{"formula": "La11AgAl6B60", "sg": "Pmm2", "xc": "r2SCAN", "formation energy [eV per atom]": -0.57}
{"formula": "Cu3PO4", "sg": "P-3m1", "xc": "r2SCAN", "formation energy [eV per atom]": -1.26}